{"compound": "Ir_i in amorphous Ti37Al27C36", "system": "atom relaxed after insertion at the largest voids, unweighted mean over sites", "method": "r²SCAN", "remark": "a learned potential made the glass", "magnetic moment of Ir (at the easiest hop's saddle) [μB]": 0.0, "distance from Ir to its nearest atom (at the easiest hop's saddle) [Å]": 2.35}
{"compound": "Cu-site Ir in amorphous Cu50Zr50", "system": "site average", "method": "r²SCAN", "remark": "a learned potential made the glass", "magnetic moment of Ir [μB]": 0.0, "distance from Ir to its nearest atom [Å]": 2.58}